DFT results

[r2SCAN meta-GGA] As2 Cu3 K3 [R-3m]: density = 3.89 g/cm^3, energy above the lowest-energy combination of other phases = -18 meV/atom, atomisation energy per atom = 2.89 eV per atom